Calculated properties

According to PBE0-D3(BJ), gaseous [Al(nPr)3]2 has a shortest Al–C bond distance between the central atom and a ligand of 1.977 Å, an upper end of the range of central Al to ligand C distances of 2.174 Å, a q_IAO of the central Al of 0.99 e, a net atomic charge of the central aluminum atom by Bader partitioning of 2.33 e and a r(M···M) between the two central atoms of 2.548 Å.
At the ωB97X-D3(BJ) level, gaseous AlMe(vinyl) (name: methyl(vinyl)aluminium) shows a minimum Al–C distance between central atom and ligand of 1.962 Å, a longest Al–C distance from the central atom to a ligand of 1.971 Å and a bond angle ∠(C–Al–C) of 116 deg.
At the ωB97X-D3(BJ) level, gaseous AlMe(nPr) (name: methyl(propyl)aluminium) shows a minimum Al–C distance between central atom and ligand of 1.971 Å, a longest Al–C distance from the central atom to a ligand of 1.979 Å and a bond angle ∠(C–Al–C) of 116 deg.
According to PBE0-D3(BJ), gaseous [Al(iBu)3]2 has a shortest Al–C bond distance between the central atom and a ligand of 1.979 Å, an upper end of the range of central Al to ligand C distances of 2.203 Å, a q_IAO of the central Al of 0.94 e, a net atomic charge of the central aluminum atom by Bader partitioning of 2.32 e and a r(M···M) between the two central atoms of 2.577 Å.
According to PBE0-D3(BJ), gaseous [AlMe2(vinyl)]2 has a shortest Al–C bond distance between the central atom and a ligand of 1.961 Å, an upper end of the range of central Al to ligand C distances of 2.124 Å, a q_IAO of the central Al of 1.04 e, a net atomic charge of the central aluminum atom by Bader partitioning of 2.33 e and a r(M···M) between the two central atoms of 2.644 Å.
According to ωB97X-D3(BJ), gaseous AlMe2(CH2Ph)⁻ (doublet, anion of: (benzyl)dimethylaluminium) has a minimum Al–C distance between central atom and ligand of 2.008 Å, a longest Al–C distance from the central atom to a ligand of 2.052 Å, a minimum C-Al-C angle of 109 deg and a max. bond angle C-Al-C of 112 deg.
At the ωB97X-D3(BJ) level, gaseous AlEt2Cl⁺ (doublet, cation of: chlorodiethylaluminium) shows a minimum Al–C distance between central atom and ligand of 1.936 Å, a longest Al–C distance from the central atom to a ligand of 2.162 Å, a R_Al–Cl of 2.041 Å, a bond angle ∠(C–Al–C) of 108 deg, a smallest C–Al–Cl bond angle of 110 deg and a largest C–Al–Cl bond angle of 142 deg.
According to ωB97X-D3(BJ), gaseous Al(C5Me5)Me (name: methyl(pentamethylcyclopentadienyl)aluminium) has a minimum Al–C distance between central atom and ligand of 2.000 Å, a longest Al–C distance from the central atom to a ligand of 2.334 Å and a C-Al-C5Me5 angle of 129 degrees.